DFT results

formula	space group	method	average distance d_avg from Pb to the 2 nearest atoms [angstrom]
PbSi2CGe2	Cm	r2SCAN	2.463
GePb2SiC3Sn	Pmm2	r2SCAN	2.306